Q: What does r²SCAN give for AgPdF3 (Pm-3m)?
A: The maximum local magnetic moment is 1.19 μ_B, the μ_0M is 0.00 T and the magnetic energy difference ΔE = E_other − E_FM (lowest-energy other order) is -342 meV per magnetic atom.